{"compound": "beta-Sr2SiO4", "space_group": "P21/c", "system": "Ag substituting for Sr (8-fold site), 1 in 8", "method": "BLYP", "net spin magnetic moment per cell [Bohr magnetons]": 0.999, "maximum local spin moment [Bohr magnetons]": 0.388}
{"compound": "InGa3AlN5", "space_group": "Imm2", "system": "neutral Al vacancy, 50-atom cell", "method": "PBEsol", "net spin magnetic moment per cell [Bohr magnetons]": 3, "maximum local spin moment [Bohr magnetons]": 0.496}
{"compound": "Ag2CO3", "space_group": "P-6", "system": "In substituting for C (site 3 of 3), 1 in 6", "method": "PBEsol", "net spin magnetic moment per cell [Bohr magnetons]": 0.941, "maximum local spin moment [Bohr magnetons]": 0.064}
{"compound": "ScOBr", "system": "titanium incorporated on the scandium sublattice (TiSc) in a sheet, 1 in 8", "method": "PBEsol", "net spin magnetic moment per cell [Bohr magnetons]": 1, "maximum local spin moment [Bohr magnetons]": 0.686}
{"compound": "TlKCl2", "space_group": "#160", "system": "europium incorporated on the potassium sublattice (EuK), 1 in 7", "method": "PBEsol", "net spin magnetic moment per cell [Bohr magnetons]": 7.915, "maximum local spin moment [Bohr magnetons]": 6.818}
{"compound": "Y2MgO4", "space_group": "#74", "system": "neutral magnesium-on-yttrium antisite (MgY) (6-fold site), 28-atom cell", "method": "BEEF-vdW", "net spin magnetic moment per cell [Bohr magnetons]": 0.976, "maximum local spin moment [Bohr magnetons]": 0.082}
{"compound": "VS2N3Br2", "space_group": "#2", "system": "neutral nitrogen vacancy (Vac_N) (site 1 of 3), 32-atom cell", "method": "rVV10", "net spin magnetic moment per cell [Bohr magnetons]": 1, "maximum local spin moment [Bohr magnetons]": 0.525}
{"compound": "InNi2CoSb", "space_group": "#187", "system": "mercury incorporated on the indium sublattice (HgIn), 1 in 6", "method": "HSE06", "remark": "doubtful", "net spin magnetic moment per cell [Bohr magnetons]": 14.36}
{"compound": "CuAu-type InCuS2", "system": "titanium incorporated on the indium sublattice (TiIn), 1 in 8", "method": "r2SCAN", "net spin magnetic moment per cell [Bohr magnetons]": 1, "maximum local spin moment [Bohr magnetons]": 0.790}
{"compound": "Na3InCl6", "space_group": "R-3", "system": "neutral Cl vacancy, 30-atom cell", "method": "PBEsol+SOC", "net spin magnetic moment per cell [Bohr magnetons]": 1.001, "maximum local spin moment [Bohr magnetons]": 0.334, "maximum absolute site-resolved orbital moment m_orb [Bohr magnetons]": 0.001}
{"compound": "YCuS2", "space_group": "P21/c", "system": "Zr substituting for Y, 1 in 8", "method": "PBEsol", "remark": "doubtful: the moment doesn't fit the electron count, so bands are partly filled on this k-mesh", "net spin magnetic moment per cell [Bohr magnetons]": 0.888, "maximum local spin moment [Bohr magnetons]": 0.323}
{"compound": "CoBaKH6", "space_group": "#216", "system": "neutral hydrogen vacancy (VH), 36-atom cell", "method": "PBEsol", "net spin magnetic moment per cell [Bohr magnetons]": 1, "maximum local spin moment [Bohr magnetons]": 0.454}
{"compound": "ScRbTe2", "space_group": "#194", "system": "neutral rubidium self-interstitial (Rb_i), 32-atom cell", "method": "LDA", "remark": "doubtful", "net spin magnetic moment per cell [Bohr magnetons]": 0.001, "maximum local spin moment [Bohr magnetons]": 0.000}
{"compound": "MnPd14Au", "space_group": "P4/mmm", "system": "Cu substituting for Pd (site 3 of 5), 1 in 28", "method": "r2SCAN", "remark": "doubtful", "net spin magnetic moment per cell [Bohr magnetons]": 16.75}
{"compound": "InCuSi2O6", "space_group": "#146", "system": "boron incorporated on the silicon sublattice (BSi) (site 1 of 2), 1 in 8", "method": "PBEsol", "net spin magnetic moment per cell [Bohr magnetons]": 1, "maximum local spin moment [Bohr magnetons]": 0.352}
{"compound": "In5NP4", "space_group": "#8", "system": "neutral indium vacancy (VIn) (site 2 of 5), 30-atom cell", "method": "optPBE-vdW", "remark": "doubtful: the moment doesn't fit the electron count, so bands are partly filled on this k-mesh", "net spin magnetic moment per cell [Bohr magnetons]": 0.778, "maximum local spin moment [Bohr magnetons]": 0.095}